Calculated properties

compound & space group & system & measured & functional & remark & formation energy [eV/atom] \\
\hline
rhombohedral Bi₂SeTe₂ & R3̄m & - & formation enthalpy = -112 kJ/mol & r2SCAN+rVV10 & doubtful: it includes the strain energy of another functional's geometry & -0.3 \\
SnGeO4 & F-43m & - & - & LDA & - & -1.5 \\
cubic ordered Sn₀.₆₂₅Ge₀.₃₇₅ & P4̄3m & - & - & PET-OMat-S (machine-learned potential) & - & 0.0 \\
PtCo3SnS2 & R-3m & - & - & GGA-PBEsol & - & -0.1 \\
tetragonal TiNbC₂ & P4/mmm & - & - & GGA-PBEsol & - & -0.8 \\
MnCoNi6 & P4/mmm & - & - & r²SCAN & doubtful: it includes the strain energy of another functional's geometry & -0.1 \\
orthorhombic B₄N₃As & Pmm2 & - & - & PET-OMAD-S (machine-learned potential) & - & -0.5 \\
ZnCdSi & Fmmm & - & - & AM05 & doubtful: it includes the strain energy of another functional's geometry & 0.3 \\
monoclinic Co₃PdGeSi₃ & Pm & - & - & GGA-PBE & doubtful: it includes the strain energy of another functional's geometry & -0.4 \\
orthorhombic Li₄SnS₃O & Cmc2₁ & - & - & RPBE & doubtful: it includes the strain energy of another functional's geometry & -1.2 \\
orthorhombic ordered Ta₀.₅Nb₀.₅O₂ & Cmmm & - & - & GGA-PBE & - & -2.6 \\
tetragonal SrTiO3 & I4/mcm & - & SrTiO3 (Pm-3m): formation enthalpy = -1680.7 kJ/mol (298 K) & SevenNet-0+D3(BJ) (machine-learned potential) & - & -3.3 \\
monoclinic ordered Ta₀.₅Nb₀.₅Si₂ & P2 & - & - & SCAN & doubtful: it includes the strain energy of another functional's geometry & -0.5 \\
tetragonal RuNi₆Al & P4/mmm & - & - & r2SCAN+rVV10 & doubtful: it includes the strain energy of another functional's geometry & -0.2 \\
Co2RuCu & P-6m2 & - & - & MACE-MPA-0 (machine-learned potential) & - & 0.2 \\
monoclinic ordered Mg₀.₇₅Zn₀.₂₅Se & Cm & - & - & GGA-PBE & - & -1.1 \\
GeZn2O3 & P3m1 & - & - & GGA-PBEsol & - & -1.2 \\
MgAs2O5 & Cmcm & - & - & MACE-MPA-0 (machine-learned potential) & - & -1.6 \\
tetragonal Ni₃AgIn₂ & I4mm & - & - & GGA-PBE & doubtful: it includes the strain energy of another functional's geometry & 0.1 \\
orthorhombic ordered Sr₃Sn₀.₅Ge₀.₅O & Pmma & Pmma ordering, 67% unlike pairs & - & SevenNet-l3i5 (machine-learned potential) & - & -1.5 \\
monoclinic HfNbO₄ & Pc & - & - & GGA-PBE & - & -3.0 \\
In3NSb2 & P3m1 & - & - & GGA-PBE & - & 0.2 \\
Cs2SnPbI6 & P4/m & - & - & PBE+D3 & doubtful: it includes the strain energy of another functional's geometry & -1.5 \\
cubic LiMn₂S₄ & Fd3̄m & - & - & LDA & doubtful: it includes the strain energy of another functional's geometry & -0.8 \\